DFT results

Q: What does r2SCAN+rVV10 give for a free-standing (001) film of 3 cation layers cut from polar orthorhombic (Pca21) HfO2 (polar axis c, 1×2 cell, with 1 × (O²⁻ added on the positive face and O²⁻ taken off on the negative face) per 52 Å² cell) (remark: not checked against measurements; it may have no barrier to the lower form; only metastable)?
A: The mean bond length in cation layer 1 (counted from the polarization's positive face) is 2.038 Å, the mean bond length in cation layer 2 (counted from the polarization's positive face) is 2.116 Å and the mean bond length in cation layer 3 (counted from the polarization's positive face) is 2.067 Å.

Q: What does r2SCAN+rVV10 give for a slab model of the orthorhombic Pca21 ZrO2 (010) surface (free-standing, 6 cation layers) (polar c direction, ε_∥ = -1.5% (biaxial), both faces bare) (remark: not checked against measurements)?
A: The mean bond length in cation layer 1 (counted from the surface, mean of both faces) is 2.089 Å, the mean bond length in cation layer 2 (counted from the surface, mean of both faces) is 2.136 Å and the mean bond length in cation layer 3 (counted from the surface, mean of both faces) is 2.143 Å.

Task: estimate the r2SCAN+rVV10 result for a free-standing (011) film of 8 cation layers cut from polar orthorhombic (Pca21) Hf0.5Zr0.5O2 (polar axis c, Hf and Zr in alternate planes, with 3 NH3 taken up on each face per 37 Å² cell) (remark: not checked against measurements).
Answer: mean bond length in cation layer 1 (counted from the polarization's positive face) 2.117 Å, mean bond length in cation layer 2 (counted from the polarization's positive face) 2.150 Å, mean bond length in cation layer 3 (counted from the polarization's positive face) 2.118 Å, mean bond length in cation layer 4 (counted from the polarization's positive face) 2.128 Å, mean bond length in cation layer 5 (counted from the polarization's positive face) 2.121 Å and mean bond length in cation layer 6 (counted from the polarization's positive face) 2.129 Å